Calculated properties

## [Co(NO₃)(H₂O)₅]²⁺ + NO₃⁻ = [Co(NO₃)₂(H₂O)₄]⁺ + H₂O (aqueous), ligand, in any protonation state: nitrate
PBE0-D3(BJ)/SMD//B3LYP-D4 with no outer waters results
remark: the same calculation in ωB97M-V/SMD missed its lab check; the method's mean absolute error on like measurements is 10.0 log units
log K for binding at 25 °C: 3.7